Computed values

- CsCl-type LuZn: DFT-r2SCAN E_form -0.4 eV/atom
- rutile tin(IV) oxide, ε_biax = -1% in the (110) plane: DFT-r2SCAN elastic strain energy 4.657 meV/atom, mean in-plane stress σ∥ (positive = tensile) -5.785 GPa
- Cd2AsAt [I-42d]: SCAN E_form -0.4 eV/atom
- Ag3VTe4 [P-43m], -2% biaxial strain in the (110) plane: DFT-PBEsol lowest Γ-point phonon frequency excluding acoustic modes (imaginary reported as negative) 33.82 cm-1